Computed values

1. Ba2 Ge3 Mg1 Zn4 in #115: DFT-r2SCAN orbital-resolved DOS at EF for Ba 5d (eV⁻¹ per Ba atom) 0.41, orbital-resolved DOS at EF for Zn 3d (eV⁻¹ per Zn atom) 0.009, orbital-resolved DOS at EF for Ge 4s (eV⁻¹ per Ge atom) 0.019, orbital-resolved DOS at EF for Ge 4p (eV⁻¹ per Ge atom) 0.30
2. Fe1 Mn1 in #8: DFT-r2SCAN orbital-resolved DOS at EF for Mn 3d (eV⁻¹ per Mn atom) 0.42, orbital-resolved DOS at EF for Fe 3d (eV⁻¹ per Fe atom) 0.69